compound  space group  system  functional  remark  result
Ru₄Ba₇O₁₅Br₂  R3̄m, #166  -  r2SCAN meta-GGA  -  compression modulus 63 GPa
tetragonal Na3SbS4  P-421c  -  DD-RSH-CAM with spin-orbit coupling  -  calculated bandgap difference (lowest direct − fundamental, DD-RSH-CAM) 0.00 eV
SmLiS₂  I4₁/amd, #141  (001)-oriented surface  r2SCAN meta-GGA  -  surface energy 0.51 J/m^2
LiNdTi2O6  Pmc21  -  r2SCAN meta-GGA  4f moments left out  net magnetic moment μ 0.00 μ_B/atom
ScSmO₃  Pnma, #62  -  r2SCAN meta-GGA  -  compression modulus 177 GPa
AlInZnTe₄  I4̄, #82  (100)-oriented surface  r2SCAN+rVV10  -  valence band maximum below the vacuum level 5.53 eV
Mg2IrGa  Fm-3m  -  r2SCAN meta-GGA  -  mass per unit volume 8.14 g/cm^3; E_hull (compound itself excluded from the hull) 247 meV per atom; atomisation energy per atom 3.61 eV/atom; density of states at the Fermi level 0.35 per eV per atom
Au₃Pd₇Mn₂  Fmmm, #69  (012)-oriented surface  r2SCAN meta-GGA  -  workfunction 4.83 eV
Cu₃SiSe₄  I4̄2m, #121  -  r2SCAN meta-GGA  -  ΔE_f -0.36 eV/atom
Pt₂HoSi  Pnma, #62  Va_{Ho}× center  r2SCAN meta-GGA  4f moments left out  change in net magnetic moment per vacancy 0.00 μ_B
Zn₅Fe₄  I4/mmm, #139  -  r2SCAN meta-GGA  -  V/N 12.8 Å3/atom
AlZn₂AgS₄  I4̄2m, #121  -  HSE06 with spin-orbit coupling where it matters, at 300 K  -  HSE06 density-of-states hole mass m_dh 1.77 m_e